compound, symmetry, system, theory, remark, result, experiment
D022 Al3Ti, -, -, vdW-DF-cx, -, mean density of states in a window of roughly ±0.2 eV centred on EF 0.444 states/eV per atom; ⟨vF⟩ 4.559 10⁵ m/s, -
AlMoWNi, F-43m, -, DFT (PBE), -, "second-order elastic constant C44 75.61 GPa; polarization-averaged intraband plasma energy 4.204 eV; product of resistivity and electron mean free path, averaged over directions 10.00 10⁻¹⁶ Ω m²; ν_VRH 0.395; polycrystalline longitudinal sound velocity 5.069 km s⁻¹; transverse wave speed cT in a polycrystalline solid 2.115 km s⁻¹", -
rocksalt SrO, Fm-3m, -, DFT-LDA, -, calculated Eg^dir 3.248 eV, "smallest direct gap 5.79 eV (NaCl structure, 2 K, at X)"
GaCr2AuO4, C2/m, "+2% equibiaxial strain in (001), other strain components zero", DFT (PBEsol), not the ground state, mean density of states in a window of roughly ±0.2 eV centred on EF 0.345 states/eV per atom; spin polarization near the Fermi level 13.42 %; largest on-site spin moment 2.255 Bohr magnetons; strain energy 10.31 meV/atom; mean biaxial stress (tension positive) 6.427 GPa, -
SnCuAg2, P3m1, -, PET-OMat-S (machine-learned potential), without LO-TO splitting, highest Γ-point phonon frequency 180 cm^-1, -
β-FeB, Pnma, "(001) biaxial strain, ε = -1%", DFT (PBE), -, magnetic moment per atom 0.58 μB per atom, unstrained FeB (Pnma): saturation moment per atom 0.56 μB (extrapolated to 0 K)
hexagonal La2O3, P-3m1, -, GW (G0W0 from PBE), -, calculated band gap Eg 5.66 eV, band gap 6.0 eV
Ti2WNbO8, P2/m, "(010) biaxial strain, ε = +1%", DFT (PBE), -, average volume per atom 11.3 Å3/atom, -
GaCr2, I4/mmm, -, DFT (PBEsol), -, average volume per atom 12.1 Å3/atom, -
ordered Hf0.5Zr0.5O2, I41/a, uniaxially strained by +1.6% along [001], DFT (PBE), -, mean transverse strain ε_trans -0.149 %, -
VNbO5, Pm, +1.6% biaxial strain in the (001) plane, DFT-LDA, -, orientationally averaged effective hole mass (harmonic average) 2.058 m_e, -
Sb3GaAs4, R3m, with the lattice vectors of In3GaAs4, DFT (PBE), -, mean nearest-neighbor separation 2.747 angstrom; mean distance between the antimony site and the 4 closest atoms 2.801 angstrom, -
CuBiSeCl2, Cmcm, +2.4% biaxial strain in the (001) plane, r²SCAN+D3(BJ), -, strain energy 3.868 meV/atom; mean biaxial stress (tension positive) 1.226 GPa, -
SiCO4, C2221, -2.4% uniaxial strain along [001], DFT (PBEsol), -, average volume per atom 10.0 Å3/atom, -
CuNiPtMo9, P4mm, -, MACE-MPA-0 (machine-learned potential), -, modulus of rigidity (Hill average) 58.68 GPa; aggregate Young's modulus Y (VRH) 163.3 GPa; second-order elastic constant C11 302.2 GPa; second-order elastic constant C12 216.8 GPa; second-order elastic constant C13 232.1 GPa; second-order elastic constant C33 287.5 GPa, -
VZrN2, P4/mmm, -, MACE-MPA-0 (machine-learned potential), not the ground state, modulus of rigidity (Hill average) 100.7 GPa; aggregate Young's modulus Y (VRH) 263.7 GPa; second-order elastic constant C11 364.9 GPa; second-order elastic constant C12 171.3 GPa; second-order elastic constant C13 144.4 GPa; second-order elastic constant C33 421.4 GPa, -